DFT results

crystal; symmetry; case; functional; result
Ga₄N₂AsSb; P4̄m2; -; LDA; density of electronic states g(E) within roughly 0.2 eV on either side of the Fermi level 0.235 states/eV per atom
Co3Zn; Imm2; -; r2SCAN; "density of electronic states g(E) within roughly 0.2 eV on either side of the Fermi level 0.758 states/eV per atom; average vF 2.860 10⁵ m/s; spin polarization near EF -62.97 %; highest spin moment of any atom 1.815 μB"
CaAgTe₂ (calcium silver telluride); P4/mmm; -; BLYP; "density of electronic states g(E) within roughly 0.2 eV on either side of the Fermi level 0.519 states/eV per atom; average vF 4.958 10⁵ m/s"
SrAlB₂O₆; R3̄; -; r2SCAN; density of electronic states g(E) within roughly 0.2 eV on either side of the Fermi level 0.753 states/eV per atom
Ga₃AlNAs₃; P3m1; -; r2SCAN; "density of electronic states g(E) within roughly 0.2 eV on either side of the Fermi level 0.062 states/eV per atom; G_Hill 34.81 GPa; E_VRH 91.63 GPa; elastic constant C11 121.5 GPa; elastic constant C12 75.51 GPa; elastic constant C13 42.67 GPa"
HfPt₂Se₅Te; P3m1; +1.5% biaxial strain in the (0001) plane, other dimensions held; rev-vdW-DF2; density of electronic states g(E) within roughly 0.2 eV on either side of the Fermi level 0.142 states/eV per atom
Ru-Cu-Ag compound Ru₄Cu₃Ag₂; Imm2; -; PBEsol; density of electronic states g(E) within roughly 0.2 eV on either side of the Fermi level 0.937 states/eV per atom
TiFeCoGe (titanium iron cobalt germanide); F4̄3m; on the lattice of CrFeCoGe; r2SCAN+rVV10; "density of electronic states g(E) within roughly 0.2 eV on either side of the Fermi level 0.421 states/eV per atom; average vF 2.709 10⁵ m/s; spin polarization near EF 96.12 %; highest spin moment of any atom 0.781 μB"
TiMo2S2Se4; P3m1; -1% uniaxial strain along [1-100]; HSE06+D3(BJ); density of electronic states g(E) within roughly 0.2 eV on either side of the Fermi level 0.119 states/eV per atom
1T-titanium(IV) telluride; P3̄m1; +1% uniaxial strain along [11-20], other dimensions held; r2SCAN+rVV10; "density of electronic states g(E) within roughly 0.2 eV on either side of the Fermi level 0.418 states/eV per atom; average vF 3.970 10⁵ m/s"
AlGa; R-3m; -1.5% biaxial strain in the (0001) plane; LDA; "density of electronic states g(E) within roughly 0.2 eV on either side of the Fermi level 0.395 states/eV per atom; average vF 13.99 10⁵ m/s"
Cu-Al compound Cu₃Al₅; C2/m; at 16 GPa; MVS; density of electronic states g(E) within roughly 0.2 eV on either side of the Fermi level 0.288 states/eV per atom
V-Cu compound VCu; P4/mmm; -; r2SCAN; "density of electronic states g(E) within roughly 0.2 eV on either side of the Fermi level 1.176 states/eV per atom; average vF 3.824 10⁵ m/s"
Ge3SiC2; Imm2; at 5 GPa; GFN1-xTB (tight binding); density of electronic states g(E) within roughly 0.2 eV on either side of the Fermi level 0.320 states/eV per atom
MoB; I41/amd; -4.5% uniaxial strain along [001], other dimensions held; mBEEF; "density of electronic states g(E) within roughly 0.2 eV on either side of the Fermi level 0.296 states/eV per atom; E(ε) − E(0) 43.04 meV atom⁻¹; axial stress under uniaxial loading (tensile positive) -31.80 GPa"
Rb₂NbBr₂I₄; C2/m; +1.5% uniaxial strain along [100]; revTPSS; density of electronic states g(E) within roughly 0.2 eV on either side of the Fermi level 1.105 states/eV per atom